Computed values

When Cl1 I1 Tl2 (space group Pm, no. 6) is calculated with LDA (VWN) (remark: doubtful: it includes the strain energy of another functional's geometry), the mixing energy relative to TlI and TlCl in the Cmcm structure is 43.34 meV atom⁻¹.